DFT results

Crystal & Space group & System & Functional & Remark & Result \\
\hline
In2Al2NAs3 & Amm2 & +6.75% shear strain between [100] and [001] & PBEsol & doubtful: the average over energy may be far from the value at the Fermi level itself, and can even change the other way & N(E) within ~0.2 eV of E$_F$ 0.133 states/eV per atom \\
Fe2PtAl3 & P4/mmm & +2% uniaxial strain along [100], other dimensions held & PBEsol & - & N(E) within ~0.2 eV of E$_F$ 0.727 states/eV per atom; spin polarization P close to the Fermi level -46.24 %; highest spin magnetic moment among all atomic sites 0.311 Bohr magnetons; strain-induced change in total energy 3.666 meV atom⁻¹; tension-positive uniaxial stress 4.653 GPa \\
tetragonal SbY$_2$ & P4/nmm, No. 129 & - & vdW-DF-cx & - & N(E) within ~0.2 eV of E$_F$ 0.779 states/eV per atom; shear modulus (VRH average) 38.28 GPa; polycrystalline Young's modulus (Hill) 96.40 GPa; C$_{11}$ 104.7 GPa; C$_{12}$ 48.36 GPa; C$_{13}$ 36.67 GPa \\
tetragonal Ga$_2$LaRh$_2$ & P4/nmm, No. 129 & - & r2SCAN+rVV10 & - & N(E) within ~0.2 eV of E$_F$ 0.491 states/eV per atom \\
tetragonal CrN$_4$Ti$_4$ & I4/m, No. 87 & (001) biaxial strain, ε$_∥$ = +3.6%, ε$_⊥$ = 0 & r2SCAN & - & N(E) within ~0.2 eV of E$_F$ 0.491 states/eV per atom; spin polarization P close to the Fermi level 8.59 %; highest spin magnetic moment among all atomic sites 2.666 Bohr magnetons; strain-induced change in total energy 30.53 meV atom⁻¹; average in-plane normal stress (+ tensile, − compressive) 11.68 GPa \\
tetragonal Ti$_4$W$_5$ & I4/mmm, No. 139 & [100] axis strained by +3.6%, remaining dimensions unchanged & r2SCAN & - & N(E) within ~0.2 eV of E$_F$ 1.166 states/eV per atom; strain-induced change in total energy 17.27 meV atom⁻¹; tension-positive uniaxial stress 9.290 GPa \\
tetragonal CuPd$_6$Pt & P4/mmm, No. 123 & - & OFR2 & - & N(E) within ~0.2 eV of E$_F$ 1.712 states/eV per atom \\
rhombohedral MnN$_2$Sc$_6$Zn & R32, No. 155 & - & LDA & - & N(E) within ~0.2 eV of E$_F$ 1.107 states/eV per atom; spin polarization P close to the Fermi level -12.94 %; highest spin magnetic moment among all atomic sites 3.272 Bohr magnetons \\